Simulation summary

gaseous SiCpCl3 (name: trichloro(cyclopentadienyl)silane) was studied in ωB97M-V//ωB97X-D3(BJ) (remark: not checked against measurements), where its vertical ionisation energy (VIE) equals 8.74 eV, its adiabatic ionisation energy equals 8.40 eV, its EA_adiab equals 0.38 eV and its anion vertical detachment energy equals 2.47 eV.
The boron-vacancy pair (B<sub>Ga</sub>–Vac<sub>Ga</sub>) in cubic GaAs (charge -3, atom: As with 1 B at 2.13 Å and 2 Ga at 2.45 to 2.46 Å, 2.1 Å from the defect) was studied in HSE06 ΔSCF on r²SCAN geometries (remark: such values missed their lab check; one k-point can split like atoms by about 0.3 eV), where its As 3d core-electron binding energy shift (ΔCEBE) relative to the pristine lattice equals -1.23 eV.
H(ads) on Ru(0001) with 1.9 C5H4Et(ads) per nm² already present (A = 1.59 nm²) was studied in rev-vdW-DF2 (remark: this method missed its lab check on clean surfaces; the clean surface's cell may differ in width), where its adsorption energy difference from the bare surface (positive if weaker) equals 0.01 eV.
Within r²SCAN with semicore states, an In atom (bonded to 5 O at 2.04 to 2.24 Å) in amorphous InGaZnO_x (In/Ga/Zn molar ratio 5/1/6) (defect-free quenched configuration #3) (remark: such values missed their lab check, which had only other elements; a learned potential made the glass) is found to have a C_Q (e²qQ/h) of ¹¹⁵In of -153 MHz.
An O atom (bonded to 3 In; 3.11 Å from the defect) at interstitial H (charge -1; as H on metal; nearest metals In at 1.9 Å, In at 2.1 Å, In at 3.6 Å, In at 3.7 Å and In at 3.8 Å) in amorphous In-Zn oxide (In:Zn = 2:1) was studied in LAK on r²SCAN geometries (remark: such values missed their lab check; a learned potential made the glass; usually not the lowest form at this charge), where its ¹⁷O quadrupolar coupling constant C_Q equals 4.28 MHz.
An O atom (bonded to 1 In and 2 Ga; 3.98 Å from the defect) at an O vacancy (charge 0; the missing O was bonded to 1 Ga and 3 Zn; nearest metals Zn at 1.5 Å, Zn at 1.6 Å, Zn at 1.6 Å, Ga at 2.7 Å and In at 3.5 Å) in amorphous InGaZnO_x (In/Ga/Zn molar ratio 1/2/1) was studied in LAK on r²SCAN geometries (remark: such values missed their lab check; a learned potential made the glass), where its ¹⁷O quadrupolar coupling constant C_Q equals 4.92 MHz.
TiO<sub>2</sub> (anatase, 24 f.u.) with 2 of the Ti sites occupied by In and 1 of the O sites vacant (energetically preferred among the configurations studied, free of stress, space group No. 25 (Pmm2), a ≤ b (ideal anatase host axes)) was studied in DFT (PBEsol) (remark: not checked against measurements; the cell is polar, so this may be a frozen ferroelectric's response; includes local shifts around the defects), where its P<sub>ion</sub> (formal charges) equals 1.3 μC/cm².
polar orthorhombic (space group No. 29) HfO<sub>2</sub> with Sc on 6.25% of cation sites, compensating V_O on 1.56% and uncompensated V_O on 1.56% of O sites (σ = 0, single SQS configuration, Hf<sub>30</sub>Sc<sub>2</sub>O<sub>62</sub>) was studied in HSE06 on r²SCAN+rVV10 geometries (remark: not checked against measurements), where its theoretical band-gap energy (counting any defect levels) equals 2.40 eV.
Within ωB97M-V/SMD//B3LYP-D4, intermediate IM2 in the Sc-N bond-breaking reaction of HF<sub>2</sub>⁻(aq) with the ScN model cluster Sc(OH)<sub>2</sub>(H<sub>2</sub>O)-NHSc(OH)<sub>2</sub>(H<sub>2</sub>O) (3 further explicit waters, etchant at 1 mol/L, a path on which the metal first binds the new group; at this point: with the bond whole and a new group other than water on the metal) is found to have a Wiberg bond index of the Sc–N bond to the leaving group of 0.39, an IAO-derived charge of the scandium center of 1.39 e and an IAO partial charge of the leaving nitrogen atom of -1.04 e.
Within ωB97M-V//ωB97X-D3(BJ), gaseous InF3(PMe3) (name: trifluoro(trimethylphosphine)indium) (remark: not checked against measurements) is found to have a vertical ionisation energy (VIE) of 10.63 eV, an adiabatic ionization potential (cation consists of loosely bound fragments) of 8.98 eV, an EA_adiab of 1.06 eV and an anion vertical detachment energy of 2.52 eV.
Au on Ga's site in ZnInGaO4 [R3m] (ordered model, neutral, 1e20 defects/cm³) was studied in r²SCAN + T-matrix and Boltzmann transport (remark: this method missed its lab check; the real, disordered material conducts heat much less well), where its lattice thermal conductivity perpendicular to the c axis at 300 K equals 18.3 W/(m·K) and its lattice thermal conductivity along the c axis at 300 K equals 15.1 W/(m·K).
ZrO<sub>2</sub>:Lu (Pca2₁, 6.25% cation-site substitution, 1.56% of O sites vacant for charge balance) ((111) film, in-plane biaxial strain 0%, a single quasi-random Zr<sub>30</sub>Lu<sub>2</sub>O<sub>63</sub> configuration) was studied in DFT-LDA (remark: not checked against measurements), where its mean static k value at fixed strain equals 24.6, its κ along the surface normal of the film (static, fixed strain) equals 24.4, its mean high-frequency relative permittivity equals 5.41, its κ along the long axis a (static, fixed strain) equals 20.9, its constant-strain static dielectric constant, b-axis component equals 26.1 and its low-frequency dielectric constant along [001], the polar axis, at constant strain equals 26.8.